Relaxed structures from a DFT study of interstitial Al at the C core of the 90° Shockley partial in SiC (F-43m)

They can include metastable forms and reference structures, such as a clean host or a free molecule. Learned potentials proposed many of the starting structures, and made any amorphous part.

The defect in the perfect supercell (AlC288Si288, charge +1), relaxed in r2SCAN:
577
Lattice="16.0065 -15.0911 0 16.0065 15.0911 0 0 0 12.3218" pbc="T T T"
C 16.007 -13.202 0.002
Si 17.785 -12.574 0
C 12.448 -10.688 0.002
Si 14.226 -10.059 0
C 8.894 -8.173 0.002
C 14.226 -8.174 -0.001
Si 10.672 -7.544 0.001
C 10.671 -5.659 0
Si 7.119 -5.03 0.001
C 7.116 -3.144 0.001
Si 3.564 -2.514 0.002
Si 8.895 -2.517 -0.001
C 3.557 -0.629 0.001
C 19.562 -0.629 -0.001
C 24.894 -0.616 0.001
C 30.237 -0.618 0.004
Si 0.006 0.009 0.002
Si 5.336 -0.002 -0.001
Si 21.337 0.004 0
Si 26.672 0.014 0.002
C 21.342 1.888 0.002
C 26.676 1.891 0.004
Si 17.788 2.511 -0.001
Si 23.119 2.52 0.003
Si 28.455 2.521 0.003
C 17.789 4.399 0
C 23.121 4.404 0.003
Si 19.57 5.029 0.002
Si 24.899 5.034 0.003
C 19.569 6.916 0.002
Si 21.349 7.546 0.003
C 16.008 9.427 0.002
C 21.346 9.432 0.003
Si 17.801 10.064 0.004
C 17.787 11.947 0.003
Si 14.252 12.604 -0.001
Si 15.118 -12.572 1.542
C 15.115 -10.688 1.541
C 20.449 -10.69 1.537
Si 11.56 -10.058 1.542
Si 16.893 -10.06 1.539
C 11.56 -8.173 1.541
C 16.892 -8.175 1.538
C 22.223 -8.174 1.534
Si 23.985 -7.552 1.534
Si 8.007 -7.544 1.542
Si 13.338 -7.545 1.54
Si 18.667 -7.545 1.536
C 8.005 -5.658 1.542
C 13.338 -5.66 1.539
C 18.668 -5.659 1.536
C 23.96 -5.659 1.536
Si 9.784 -5.031 1.54
Si 15.115 -5.032 1.538
Si 20.439 -5.027 1.536
Si 25.625 -4.916 1.539
C 4.449 -3.144 1.542
C 9.783 -3.144 1.539
C 15.117 -3.146 1.537
C 20.448 -3.143 1.538
C 25.772 -3.098 1.544
Si 6.229 -2.516 1.541
Si 11.561 -2.519 1.538
Si 16.893 -2.517 1.537
Si 22.219 -2.507 1.54
Si 27.565 -2.49 1.546
C 0.889 -0.628 1.543
C 6.226 -0.629 1.54
C 11.561 -0.63 1.537
C 16.896 -0.631 1.538
C 22.228 -0.625 1.542
C 27.564 -0.621 1.546
Si 2.671 0.001 1.542
Si 8.005 -0.004 1.538
Si 13.341 -0.008 1.537
Si 18.673 -0.001 1.539
Si 24.002 0.012 1.544
Si 29.348 0.011 1.545
C 2.666 1.887 1.54
C 8.003 1.887 1.537
C 13.342 1.883 1.537
C 18.676 1.885 1.54
C 24.008 1.892 1.544
C 29.344 1.89 1.544
Si 4.444 2.513 1.538
Si 9.782 2.501 1.536
Si 15.125 2.501 1.538
Si 20.454 2.516 1.542
Si 25.786 2.522 1.544
C 9.78 4.405 1.534
C 15.124 4.394 1.539
C 20.455 4.402 1.542
C 25.788 4.404 1.543
Si 6.215 5.024 1.535
Si 11.565 4.979 1.536
Si 16.909 5.022 1.541
Si 22.234 5.032 1.543
C 11.563 6.913 1.537
C 16.906 6.913 1.542
C 22.234 6.918 1.543
Si 13.506 7.426 1.541
Si 18.691 7.544 1.543
Al 11.561 8.803 1.54
C 13.344 9.431 1.544
C 18.679 9.431 1.544
Si 15.168 10.075 1.546
Si 20.462 10.062 1.543
C 15.114 11.948 1.546
Si 16.91 12.581 1.545
C 16.007 -13.201 3.082
Si 17.785 -12.574 3.081
C 12.448 -10.687 3.083
C 17.783 -10.689 3.079
Si 14.227 -10.059 3.081
Si 19.558 -10.061 3.078
C 8.894 -8.173 3.083
C 14.226 -8.174 3.08
C 19.558 -8.175 3.076
Si 10.672 -7.544 3.081
Si 16.003 -7.545 3.078
Si 21.327 -7.545 3.078
C 10.672 -5.659 3.08
C 16.004 -5.66 3.078
C 21.328 -5.659 3.079
Si 7.119 -5.03 3.082
Si 12.449 -5.032 3.079
Si 17.778 -5.03 3.077
Si 23.084 -5.018 3.093
C 7.116 -3.143 3.081
C 12.45 -3.145 3.078
C 17.783 -3.145 3.078
C 23.113 -3.138 3.082
C 28.462 -3.097 3.097
Si 3.565 -2.513 3.083
Si 8.895 -2.517 3.08
Si 14.228 -2.519 3.078
Si 19.557 -2.513 3.079
Si 24.875 -2.483 3.1
C 3.558 -0.629 3.082
C 8.894 -0.629 3.079
C 14.229 -0.631 3.077
C 19.562 -0.628 3.08
C 24.894 -0.614 3.088
C 30.238 -0.617 3.086
Si 0.007 0.01 3.085
Si 5.337 -0.002 3.08
Si 10.672 -0.007 3.078
Si 16.008 -0.006 3.078
Si 21.337 0.005 3.082
Si 26.672 0.015 3.088
C 5.333 1.885 3.079
C 10.672 1.885 3.077
C 16.01 1.882 3.079
C 21.342 1.888 3.082
C 26.676 1.892 3.085
Si 7.109 2.506 3.078
Si 12.452 2.5 3.078
Si 17.789 2.511 3.081
Si 23.119 2.521 3.084
Si 28.455 2.522 3.084
C 7.105 4.396 3.076
C 12.455 4.403 3.079
C 17.79 4.4 3.082
C 23.121 4.404 3.083
Si 8.875 4.999 3.081
Si 14.247 4.997 3.089
Si 19.57 5.03 3.083
Si 24.899 5.034 3.083
C 8.852 6.898 3.085
C 14.264 6.894 3.11
C 19.57 6.916 3.084
Si 16.048 7.542 3.094
Si 21.35 7.547 3.083
C 10.67 9.435 3.084
C 16.011 9.429 3.087
C 21.346 9.433 3.083
Si 17.803 10.065 3.086
C 17.788 11.948 3.085
Si 14.252 12.605 3.092
Si 10.588 7.436 3.215
Si 12.527 10.179 3.224
Si 15.117 -12.572 4.623
C 15.116 -10.688 4.621
C 20.449 -10.69 4.618
Si 11.559 -10.058 4.623
Si 16.893 -10.06 4.62
C 11.56 -8.173 4.622
C 16.892 -8.174 4.618
C 22.219 -8.175 4.618
Si 8.007 -7.544 4.623
Si 13.337 -7.545 4.62
Si 18.667 -7.545 4.618
Si 23.98 -7.547 4.638
C 8.005 -5.658 4.622
C 13.338 -5.66 4.619
C 18.668 -5.659 4.618
C 24.006 -5.659 4.613
Si 9.784 -5.031 4.621
Si 15.115 -5.032 4.618
Si 20.439 -5.027 4.621
C 4.45 -3.143 4.623
C 9.783 -3.144 4.62
C 15.117 -3.146 4.618
C 20.448 -3.142 4.619
C 25.787 -3.138 4.621
Si 6.229 -2.515 4.622
Si 11.561 -2.518 4.619
Si 16.893 -2.517 4.618
Si 22.219 -2.507 4.625
Si 27.559 -2.484 4.647
C 0.891 -0.627 4.624
C 6.226 -0.629 4.62
C 11.562 -0.63 4.618
C 16.896 -0.631 4.618
C 22.228 -0.625 4.623
C 27.563 -0.615 4.63
Si 2.671 0.002 4.623
Si 8.004 -0.004 4.619
Si 13.341 -0.007 4.617
Si 18.673 -0.001 4.62
Si 24.002 0.012 4.629
Si 29.347 0.011 4.629
C 2.667 1.887 4.621
C 8.003 1.885 4.618
C 13.342 1.884 4.617
C 18.676 1.886 4.621
C 24.008 1.892 4.625
C 29.344 1.891 4.625
Si 4.445 2.514 4.62
Si 9.781 2.503 4.619
Si 15.125 2.502 4.622
Si 20.454 2.516 4.623
Si 25.786 2.523 4.626
C 9.782 4.398 4.617
C 15.127 4.392 4.626
C 20.456 4.402 4.623
C 25.788 4.405 4.624
Si 6.216 5.026 4.62
Si 11.566 4.996 4.632
Si 16.909 5.023 4.624
Si 22.234 5.033 4.624
C 16.911 6.914 4.63
C 22.235 6.918 4.624
Si 13.357 7.537 4.637
Si 18.691 7.545 4.627
C 18.681 9.432 4.625
Si 15.155 10.069 4.641
Si 20.462 10.062 4.624
C 15.123 11.95 4.628
Si 16.908 12.582 4.628
Si 25.764 -5.011 4.658
C 11.574 6.897 4.653
C 13.366 9.429 4.66
C 16.006 -13.204 6.163
Si 17.784 -12.575 6.161
C 12.448 -10.687 6.163
C 17.782 -10.689 6.16
Si 14.226 -10.059 6.162
Si 19.558 -10.061 6.159
C 8.894 -8.172 6.163
C 14.226 -8.174 6.16
C 19.557 -8.174 6.158
Si 10.672 -7.544 6.162
Si 16.002 -7.545 6.159
Si 21.328 -7.545 6.16
C 10.671 -5.659 6.161
C 16.003 -5.66 6.158
C 21.337 -5.658 6.156
Si 7.119 -5.029 6.162
Si 12.449 -5.032 6.16
Si 17.778 -5.03 6.158
Si 23.106 -5.023 6.164
C 7.116 -3.143 6.161
C 12.45 -3.145 6.159
C 17.782 -3.145 6.158
C 23.116 -3.141 6.161
C 28.457 -3.139 6.168
Si 3.564 -2.513 6.164
Si 8.895 -2.517 6.16
Si 14.227 -2.519 6.158
Si 19.557 -2.513 6.16
Si 24.887 -2.503 6.17
C 3.559 -0.628 6.162
C 8.894 -0.629 6.159
C 14.229 -0.632 6.157
C 19.562 -0.628 6.16
C 24.896 -0.624 6.165
C 30.234 -0.626 6.166
Si 0.003 0.004 6.165
Si 5.338 0 6.161
Si 10.672 -0.006 6.159
Si 16.008 -0.006 6.159
Si 21.337 0.005 6.163
Si 26.672 0.014 6.17
C 5.335 1.887 6.159
C 10.673 1.884 6.158
C 16.01 1.881 6.16
C 21.342 1.888 6.163
C 26.675 1.893 6.166
Si 7.112 2.512 6.159
Si 12.453 2.501 6.16
Si 17.789 2.512 6.161
Si 23.118 2.521 6.165
Si 28.454 2.521 6.165
C 7.112 4.402 6.157
C 12.457 4.392 6.163
C 17.791 4.399 6.163
C 23.121 4.404 6.164
Si 8.887 5.023 6.16
Si 14.237 5.02 6.163
Si 19.57 5.03 6.164
Si 24.899 5.034 6.164
C 8.889 6.916 6.158
C 14.237 6.913 6.164
C 19.571 6.916 6.165
Si 10.662 7.543 6.184
Si 16.022 7.543 6.167
Si 21.35 7.547 6.165
C 10.676 9.431 6.16
C 16.021 9.43 6.171
C 21.347 9.433 6.163
Si 12.451 10.073 6.188
Si 17.802 10.063 6.168
C 17.79 11.948 6.165
Si 14.234 12.585 6.17
Si 15.117 -12.573 7.703
C 15.115 -10.689 7.702
C 20.45 -10.689 7.698
Si 11.559 -10.058 7.703
Si 16.892 -10.06 7.7
C 11.56 -8.173 7.702
C 16.891 -8.175 7.698
C 22.225 -8.174 7.696
Si 8.007 -7.544 7.703
Si 13.337 -7.545 7.7
Si 18.666 -7.545 7.697
Si 23.997 -7.546 7.697
C 8.005 -5.658 7.703
C 13.337 -5.66 7.7
C 18.67 -5.659 7.697
C 24.006 -5.658 7.698
Si 9.784 -5.031 7.701
Si 15.114 -5.032 7.698
Si 20.444 -5.027 7.697
Si 25.777 -5.023 7.701
C 4.45 -3.143 7.703
C 9.783 -3.144 7.7
C 15.116 -3.146 7.698
C 20.449 -3.143 7.699
C 25.786 -3.142 7.704
Si 6.229 -2.515 7.702
Si 11.561 -2.519 7.699
Si 16.893 -2.517 7.698
Si 22.222 -2.509 7.701
Si 27.563 -2.503 7.706
C 0.89 -0.628 7.704
C 6.226 -0.628 7.701
C 11.562 -0.631 7.698
C 16.896 -0.632 7.699
C 22.229 -0.626 7.702
C 27.564 -0.624 7.706
Si 2.67 0.001 7.702
Si 8.004 -0.003 7.699
Si 13.341 -0.009 7.698
Si 18.673 -0.001 7.7
Si 24.004 0.007 7.705
Si 29.345 0.006 7.705
C 2.667 1.887 7.701
C 8.004 1.886 7.698
C 13.343 1.879 7.697
C 18.676 1.885 7.701
C 24.008 1.889 7.705
C 29.344 1.888 7.704
Si 4.445 2.514 7.699
Si 9.782 2.508 7.697
Si 15.123 2.506 7.699
Si 20.454 2.516 7.703
Si 25.785 2.523 7.705
C 9.783 4.4 7.696
C 15.124 4.397 7.7
C 20.456 4.402 7.704
C 25.787 4.405 7.704
Si 6.219 5.029 7.697
Si 11.562 5.017 7.698
Si 16.905 5.025 7.702
Si 22.234 5.033 7.704
C 11.566 6.911 7.698
C 16.903 6.913 7.704
C 22.235 6.918 7.704
Si 13.347 7.54 7.701
Si 18.686 7.544 7.704
C 13.346 9.429 7.704
C 18.684 9.431 7.705
Si 15.131 10.064 7.705
Si 20.463 10.062 7.704
C 15.12 11.947 7.706
Si 16.903 12.579 7.705
C 16.005 -13.204 9.243
Si 17.784 -12.575 9.241
C 12.448 -10.688 9.243
C 17.782 -10.69 9.24
Si 14.226 -10.059 9.242
Si 19.557 -10.061 9.237
C 8.894 -8.173 9.244
C 14.226 -8.174 9.241
C 19.556 -8.175 9.236
Si 10.672 -7.544 9.242
Si 16.002 -7.546 9.239
Si 21.326 -7.545 9.232
C 10.671 -5.659 9.242
C 16.003 -5.66 9.238
C 21.336 -5.659 9.236
Si 7.119 -5.03 9.243
Si 12.449 -5.032 9.24
Si 17.778 -5.03 9.237
Si 23.105 -5.024 9.232
C 7.116 -3.144 9.242
C 12.45 -3.146 9.239
C 17.782 -3.145 9.238
C 23.116 -3.142 9.241
C 28.456 -3.141 9.244
Si 3.563 -2.513 9.243
Si 8.895 -2.517 9.24
Si 14.227 -2.519 9.239
Si 19.556 -2.513 9.238
Si 24.887 -2.505 9.238
C 3.558 -0.628 9.242
C 8.893 -0.63 9.239
C 14.229 -0.633 9.239
C 19.562 -0.629 9.24
C 24.896 -0.625 9.245
C 30.234 -0.627 9.245
Si 0.002 0.004 9.243
Si 5.337 -0.001 9.241
Si 10.672 -0.007 9.238
Si 16.007 -0.006 9.238
Si 21.337 0.004 9.241
Si 26.672 0.013 9.242
C 5.335 1.887 9.239
C 10.673 1.882 9.237
C 16.01 1.88 9.238
C 21.342 1.888 9.243
C 26.675 1.892 9.245
Si 7.112 2.511 9.237
Si 12.453 2.5 9.235
Si 17.788 2.511 9.24
Si 23.118 2.52 9.244
Si 28.454 2.521 9.244
C 7.111 4.401 9.236
C 12.456 4.389 9.232
C 17.79 4.398 9.241
C 23.121 4.404 9.244
Si 8.886 5.022 9.232
Si 14.236 5.018 9.236
Si 19.57 5.029 9.243
Si 24.899 5.034 9.244
C 8.888 6.915 9.234
C 14.235 6.91 9.239
C 19.571 6.916 9.243
Si 10.66 7.54 9.214
Si 16.02 7.542 9.24
Si 21.349 7.547 9.244
C 10.674 9.428 9.242
C 16.019 9.429 9.24
C 21.346 9.432 9.245
Si 12.45 10.071 9.219
Si 17.8 10.062 9.242
C 17.789 11.947 9.244
Si 14.233 12.584 9.242
Si 25.762 -5.014 10.745
C 11.572 6.892 10.743
C 13.363 9.426 10.749
Si 15.117 -12.572 10.783
C 15.115 -10.689 10.782
C 20.448 -10.69 10.778
Si 11.559 -10.058 10.783
Si 16.893 -10.06 10.78
C 11.56 -8.174 10.783
C 16.892 -8.175 10.779
C 22.216 -8.175 10.772
Si 8.007 -7.544 10.784
Si 13.337 -7.545 10.781
Si 18.666 -7.546 10.777
Si 23.978 -7.549 10.754
C 8.005 -5.658 10.783
C 13.338 -5.66 10.78
C 18.667 -5.66 10.776
C 24.004 -5.66 10.781
Si 9.784 -5.031 10.782
Si 15.115 -5.032 10.779
Si 20.438 -5.028 10.773
C 4.448 -3.144 10.784
C 9.783 -3.144 10.781
C 15.116 -3.146 10.779
C 20.447 -3.143 10.778
C 25.786 -3.141 10.788
Si 6.229 -2.516 10.782
Si 11.561 -2.519 10.78
Si 16.893 -2.517 10.778
Si 22.219 -2.507 10.776
Si 27.559 -2.487 10.764
C 0.89 -0.628 10.784
C 6.225 -0.629 10.781
C 11.561 -0.631 10.779
C 16.896 -0.631 10.779
C 22.228 -0.625 10.782
C 27.563 -0.617 10.784
Si 2.671 0.001 10.782
Si 8.004 -0.005 10.779
Si 13.341 -0.009 10.778
Si 18.673 -0.001 10.78
Si 24.002 0.011 10.781
Si 29.347 0.01 10.783
C 2.667 1.887 10.781
C 8.002 1.884 10.778
C 13.342 1.882 10.778
C 18.676 1.885 10.781
C 24.008 1.892 10.784
C 29.344 1.889 10.784
Si 4.444 2.514 10.779
Si 9.781 2.502 10.775
Si 15.124 2.501 10.776
Si 20.454 2.516 10.783
Si 25.786 2.522 10.785
C 9.781 4.396 10.774
C 15.126 4.389 10.774
C 20.455 4.401 10.784
C 25.788 4.404 10.785
Si 6.215 5.025 10.773
Si 11.565 4.993 10.762
Si 16.908 5.021 10.78
Si 22.234 5.032 10.784
C 16.909 6.912 10.777
C 22.234 6.918 10.784
Si 13.354 7.532 10.767
Si 18.69 7.543 10.782
C 18.678 9.431 10.785
Si 15.152 10.067 10.77
Si 20.461 10.062 10.784
C 15.121 11.948 10.785
Si 16.907 12.581 10.783
Si 10.586 7.434 12.18
Si 12.524 10.175 12.186
C 17.782 -10.689 12.32
Si 19.557 -10.062 12.318
C 19.557 -8.175 12.317
Si 16.003 -7.546 12.319
Si 21.326 -7.545 12.313
C 16.004 -5.66 12.319
C 21.326 -5.659 12.314
Si 12.449 -5.032 12.32
Si 17.778 -5.03 12.318
Si 23.082 -5.018 12.301
C 12.45 -3.145 12.32
C 17.783 -3.145 12.319
C 23.112 -3.139 12.319
C 28.461 -3.1 12.317
Si 14.228 -2.519 12.319
Si 19.557 -2.513 12.319
Si 24.875 -2.485 12.308
C 8.893 -0.63 12.32
C 14.229 -0.632 12.319
Si 10.672 -0.008 12.318
Si 16.007 -0.006 12.319
C 5.333 1.884 12.32
C 10.672 1.884 12.317
C 16.009 1.881 12.319
Si 7.108 2.505 12.317
Si 12.452 2.498 12.317
C 7.104 4.395 12.316
C 12.454 4.399 12.316
Si 8.873 4.998 12.31
Si 14.246 4.994 12.31
C 8.85 6.896 12.305
C 14.262 6.891 12.293
Si 16.045 7.54 12.314
C 10.668 9.433 12.317
